Computed values

crystal; space group; system; functional; remark; defect formation energy [eV]
Al2Rh; #123; neutral rhodium self-interstitial (Rh(i)), 24-atom host supercell, Al-rich regime; DFT (r2SCAN); -; -0.23
MoAlB MAB phase; -; neutral antisite molybdenum on the aluminum sublattice (Mo(Al)), pure-element reservoirs, 30-atom supercell; DFT (PBEsol); -; 1.83
Ga5AlSb6; #156; neutral vacant antimony site (Va(Sb)) (site 1 of 6), pure-element reservoirs, 36-atom supercell; PBE+D4; doubtful: it includes the strain energy of another functional's geometry; 3.02
α-Ge3N4; -; neutral vacant nitrogen site (Va(N)) (site 4 of 4), 28-atom host supercell, Ge-rich regime; DFT (PBE); doubtful: it includes the strain energy of another functional's geometry; 2.49
211 MAX phase Zr2AlC; -; neutral antisite aluminum on the zirconium sublattice (Al(Zr)), pure-element reservoirs, 32-atom supercell; DFT (PBE); doubtful: it includes the strain energy of another functional's geometry; 1.96
Ge3SiO8; #12; neutral vacant germanium site (Va(Ge)) (site 2 of 2), pure-element reservoirs, 36-atom supercell; SCAN; doubtful: it includes the strain energy of another functional's geometry; 11.86
Sc6CdIn; #187; neutral antisite cadmium on the scandium sublattice (Cd(Sc)) (site 2 of 2), pure-element reservoirs, 24-atom supercell; DFT (r2SCAN); doubtful: it includes the strain energy of another functional's geometry; -0.22
AlBAs2; #24; neutral vacant arsenic site (Va(As)) (site 3 of 3), pure-element reservoirs, 32-atom supercell; DFT (r2SCAN); -; 3.10
VNbO4; #51; neutral vacant vanadium site (Va(V)), pure-element reservoirs, 24-atom supercell; DFT (PBE); -; 1.54
In2GaNAs2; #156; neutral antisite nitrogen on the arsenic sublattice (N(As)) (next to 4 In), pure-element reservoirs, 24-atom supercell; PET-MAD-S 1.6 (machine-learned potential); -; 0.61
CdZnSSe; #25; neutral vacant zinc site (Va(Zn)), pure-element reservoirs, 32-atom supercell; DFT (PBE); -; 3.56
WMo3Te8; #25; neutral vacant molybdenum site (Va(Mo)) (site 1 of 3), pure-element reservoirs, 24-atom supercell; DFT (PBE); doubtful: it includes the strain energy of another functional's geometry; 2.74
Al3PAsSb; #8; neutral vacant antimony site (Va(Sb)), pure-element reservoirs, 36-atom supercell; SevenNet-l3i5+D3(BJ) (machine-learned potential); -; 2.73
BiSbSeTe2; #1; neutral vacant antimony site (Va(Sb)) (next to 4 Se and 2 Te), pure-element reservoirs, 30-atom supercell; SevenNet-l3i5+D3(BJ) (machine-learned potential); -; 1.16
2H graphite (C); -; neutral hydrogen in an interstitial position (H(i)), pure-element reservoirs, 36-atom supercell; rev-vdW-DF2; -; 1.55
anatase IrO2; #141; neutral hydrogen in an interstitial position (H(i)), 30-atom host supercell, O-rich regime; DFT (r2SCAN); -; -0.25
Ga2SeS; #187; neutral vacant selenium site (Va(Se)), pure-element reservoirs, 32-atom supercell; PBEsol+D3(BJ); doubtful: it includes the strain energy of another functional's geometry; 2.94
InGa3Te2S2; P3m1; neutral Te vacancy (site 2 of 2), 32-atom cell, from the pure elements; PET-OMat-S+D3(BJ) (machine-learned potential); -; 2.10
Pt10PbSnSi2; #47; neutral vacant platinum site (Va(Pt)) (site 4 of 4), pure-element reservoirs, 28-atom supercell; DFT (PBEsol); -; 1.21
HfTiN; #31; neutral antisite titanium on the hafnium sublattice (Ti(Hf)), pure-element reservoirs, 24-atom supercell; PET-OMat-S (machine-learned potential); -; -0.05
TiTaRu2; #225; neutral vacant tantalum site (Va(Ta)), pure-element reservoirs, 32-atom supercell; MACE-MPA-0 (machine-learned potential); -; 1.60
PdAu; #166; neutral vacant palladium site (Va(Pd)), in-plane biaxial strain of +0.75%, (0001) orientation (pseudocubic {111}), 32-atom simulation cell, Pd-rich growth conditions; DFT (PBEsol); doubtful; 1.41
ZnSiN2; #156; neutral vacant silicon site (Va(Si)), pure-element reservoirs, 36-atom supercell; DFT (PBEsol); -; 4.09
HfZrSn2S8; P3m1; neutral Sn vacancy (site 2 of 2), 36-atom cell, from the pure elements; PBE+D3(BJ); -; 3.47
Mg8S4Se3Te; #156; neutral tellurium self-interstitial (Te(i)), pure-element reservoirs, 48-atom supercell; DFT (PBE); -; 1.79
WMoSe2Te2; #156; neutral antisite tungsten on the molybdenum sublattice (W(Mo)), pure-element reservoirs, 24-atom supercell; rev-vdW-DF2; -; 0.50
CoNi2S4; #141; neutral cobalt self-interstitial (Co(i)), pure-element reservoirs, 28-atom supercell; DFT (LDA); doubtful: it includes the strain energy of another functional's geometry; -0.03
Li2MgAg4Zn; R-3m; neutral Li-on-Mg antisite, 32-atom cell, from the pure elements; DFT (PBE); -; 0.05
Be2Si2As3P; #6; neutral vacant arsenic site (Va(As)) (site 2 of 3), pure-element reservoirs, 32-atom supercell; DFT (PBEsol); -; 2.33
Sn3Ge5; #156; neutral vacant tin site (Va(Sn)) (site 2 of 3), 32-atom host supercell, Sn-rich regime; DFT (PBEsol); doubtful; 2.18
Sn2GeSiO8; C2/m; neutral Si-on-Sn antisite, 36-atom cell, from the pure elements; PBE+D3; -; -2.86
La2Pt3AuSi4; #5; neutral nitrogen in an interstitial position (N(i)), pure-element reservoirs, 30-atom supercell; DFT (PBEsol); -; 0.18